Calculated properties

monolayer PtSe2 stacked on monolayer WTe2 by r2SCAN+rVV10 with HSE06 band edges -> CBO (top layer relative to the bottom layer) -0.388 eV
monolayer WSi2N4 stacked on monolayer Sb2Te2Se by r2SCAN+rVV10 with HSE06 band edges -> CBO (top layer relative to the bottom layer) 1.423 eV